Calculated properties

At the ωB97X-D3(BJ) level, gaseous SnH3(NHtBu)⁻ (doublet, anion of: (tert-butylamido)trihydridotin) (remark: the ion is at best metastable) shows a ZPE of 4.201 eV.
At the r2SCAN+rVV10 level, cobalt at the cadmium position in wurtzite CdS (#186) shows a r_min(Co–S), charge state q = 0 of 2.31 angstrom and a displacement of Co from the lattice site in charge state 0 of 0.02 angstrom.
At the LAK on r2SCAN geometries level, a Ga atom (neighbours O at 1.82, 1.86 and 1.95 Å; H at 1.58 Å; nearest metal Ga at 2.91 Å; 1.58 Å from the defect) at an O vacancy holding one H (charge 0; as H on metal; the missing O was bonded to 2 Ga; nearest metals Ga at 1.6 Å, Ga at 1.9 Å, Ga at 2.6 Å, In at 3.2 Å and Ga at 3.5 Å) in In-Ga-O in the amorphous phase (In:Ga at. ratio 1:2) (remark: a learned potential made the glass; it may ionize in a larger cell; this form is never the stable one in HSE06) shows a l = 0 component of the spin population in the atom's PAW augmentation sphere of -0.011 electrons, a l = 1 projected spin population in the atom's PAW augmentation sphere of 0.003 electrons and a d contribution to the atomic spin moment inside the PAW sphere of 0.018 electrons.
At the HSE06 on r2SCAN geometries level, an O atom (neighbours Zn at 1.92 Å (which has 4 O), Zn at 1.94 Å (4 O), Zn at 1.96 Å (4 O), In at 2.17 Å (6 O); 2.98 Å from the defect) at an O vacancy (charge 0; the missing O was bonded to 2 In and 2 Zn; nearest metals In at 1.7 Å, Zn at 2.1 Å, In at 2.2 Å, Zn at 2.6 Å and Ga at 3.2 Å) in amorphous In-Ga-Zn-O (In:Ga:Zn = 3:1:1) (remark: such values missed their lab check; a learned potential made the glass) shows a C_Q(¹⁷O) of 2.11 MHz and a quadrupolar asymmetry parameter ηQ of 0.30.
At the r2SCAN+rVV10 level, Si-substituted Pca2₁ ZrO2, 6.25% of cation sites ((001) film at -1% biaxial strain, one quasi-random Zr30Si2O64 cell, uniform polarization reversal through the tetragonal structure) shows a V/N_cation at the transition state of 33.44 Å³ and a theoretical energy gap (at the transition state) of 4.51 eV.
According to PBEsol at r2SCAN's lattice, nitrogen at the oxygen position neighboring yttrium at the titanium position in anatase TiO2 (#141) (charge +1, C1 symmetry, local vibrational mode: the only one, mainly a stretch of O-N) (remark: its lab check passed, but had no case like this) has a harmonic frequency ω of 1150 cm-1.
According to HSE06, H interstitial near the Si3N4–Si(001) interface (7.2 Å into the Si from interface 1, bonded to 2 Si at charge +1, bonded to 1 Si at charge -1) (remark: one site in one model; shallow levels aren't counted) has a charge state of lowest formation energy with EF at the silicon valence band edge of 1 e and a q(EF = EC), Si of -1 e.
At the scalar-relativistic r2SCAN level, the Ar + Tl system (two neutral atoms in free space) (lowest electronic state found, positive if the Tl end is positive) shows a dipole moment at a separation of 0.3 Å of 0.39 D, a dipole moment at a separation of 0.35 Å of 0.91 D, a dipole moment at a separation of 0.4 Å of 0.96 D, a dipole moment at a separation of 0.45 Å of 1.27 D, a dipole moment at a separation of 0.5 Å of -1.43 D and a dipole moment at a separation of 0.6 Å of -3.88 D.